LDA predicts that the Ta-Nb-Co-Al compound TaNbCo₃Al₃ (P4mm, no. 99) (remark: doubtful: it includes the strain energy of another functional's geometry) has an enthalpy of formation of -0.24 eV per atom.
LDA gives CsRbLi₂SSe (Amm2, no. 38) a computed E_gap of 1.67 eV.
SevenNet-0 (machine-learned potential) predicts that InAl4Sb2As3 (I-4m2) has a cell volume per atom of 27.1 Å³ per atom.
PET-OMat-S (machine-learned potential) predicts that the Ti-Cu compound Ti₇Cu (I4/mmm, no. 139) has an incompressibility of 104 GPa.